{"compound": "WSSe", "space_group": "R3m", "system": "sheet, 1 layer", "method": "PET-OMat-S+D3(BJ) (machine-learned potential)", "cleavage energy [J/m2]": 0.5}
{"compound": "B6N3As2P", "space_group": "P31m, trigonal", "method": "PET-OMat-S (machine-learned potential)", "longitudinal speed of sound in a polycrystal [km/s]": 9.037, "transverse speed of sound in a polycrystal [km/s]": 5.264, "elastic Debye temperature [K]": 820.6}
{"compound": "WTaS2Se2", "space_group": "P-6m2, hexagonal", "system": "Ga substitutional on Ta, 1/4 substitution", "method": "PBE+D3(BJ)", "density of states within about 0.4 eV of the Fermi level [states/eV per atom]": 0.301}
{"compound": "Ti2GaAs3", "space_group": "P-6m2", "method": "MS2", "density of states within about 0.4 eV of the Fermi level [states/eV per atom]": 0.541}
{"compound": "In2GaPAs2", "space_group": "P3m1, trigonal", "method": "PBEsol", "remark": "doubtful: it includes the strain energy of another functional's geometry", "formation energy [eV/atom]": -0.2}
{"compound": "W2Mo3Si3", "space_group": "C2/c, monoclinic", "system": "Bi substitutional on Si (next to 4 Mo, 2 Si and 4 W), 1/12 substitution", "method": "r2SCAN", "lattice constant a [Å]": 10.93, "lattice constant b [Å]": 9.722, "lattice constant c [Å]": 4.962, "mean distance from the doped site to its 10 nearest neighbours [Å]": 2.716, "change in volume per atom [%]": 3.189}
{"compound": "TaNb3C3", "space_group": "R3m", "system": "under +1.5% of biaxial strain in the (0001) plane (on the ordered crystal's own axes)", "method": "r2SCAN", "density of states within about 0.4 eV of the Fermi level [states/eV per atom]": 0.353}
{"compound": "Ba2HfO4", "space_group": "I4/mmm", "system": "(001) surface, 6.8 Å film", "method": "PBEsol", "electron affinity [eV]": 0.9}
{"compound": "Rh", "system": "slab model of the (111) surface, t ≈ 11 Å, outermost Rh atoms replaced with Au", "method": "WC", "work function [eV]": 5.3}
{"compound": "In3PAsSb", "space_group": "P3m1", "method": "PBEsol", "remark": "without LO-TO splitting", "highest zone-center phonon [cm-1]": 302}
{"compound": "CoAl", "space_group": "P4/mmm, tetragonal", "system": "Fe substitutional on Al, 1-in-16 doping, with -0.5% equibiaxial strain parallel to (001)", "method": "PBE", "lattice constant a [Å]": 2.837, "lattice constant c [Å]": 2.871, "mean distance from the doped site to its 8 nearest neighbours [Å]": 2.454, "change in volume per atom [%]": 0.206}
{"compound": "Hf2TiSi3C6", "space_group": "P31m, trigonal", "method": "PBE", "remark": "doubtful", "static dielectric constant": 19}
{"compound": "CsTlClI", "space_group": "P4mm, tetragonal", "method": "r2SCAN", "lattice constant a [Å]": 4.936, "lattice constant c [Å]": 7.672, "density [g/cm³]": 4.439, "mean distance to the nearest neighbour [Å]": 3.237, "shortest distance between two atoms [Å]": 2.957}
{"compound": "NbW2SiGe5", "space_group": "Cm", "system": "(010) surface, 4.7 Å film", "method": "PBEsol", "density of states within about 0.2 eV of the Fermi level [states/eV per atom]": 0.635}
{"compound": "PtPdSe2S2", "space_group": "Pc, monoclinic", "system": "isolated sheet, 2-layer-thick film", "method": "LDA", "ionization potential [eV]": 5.2}
{"compound": "Co2PdNiGe4", "space_group": "Pm", "method": "PBEsol", "density of states within about 0.4 eV of the Fermi level [states/eV per atom]": 0.424}